Calculated properties

The reaction O-Si(nPr)Cl2* + H2O + H2O → O-Si(nPr)Cl(OH)* + HCl + H2O (co-reactant's ligand exchange; following O-H* + Si(nPr)Cl3 → O-Si(nPr)Cl2* + HCl; the grafted Si is bonded to one O of the surface) on OH-terminated α-cristobalite SiO2(101), 4.9 single SiOH/nm² (cell cross-section 1.63 nm² parallel to the surface) was studied in ωB97M-V//r2SCAN+rVV10 (remark: r2SCAN+rVV10 missed its lab check on barriers; a higher saddle may lie on the way; a lower path may exist), where its activation barrier (largest rise from a minimum to a saddle) equals 0.96 eV, its transition-state energy (relative to the separated reactants) equals -0.16 eV and its reverse barrier (largest rise from a minimum to a saddle) equals 0.82 eV.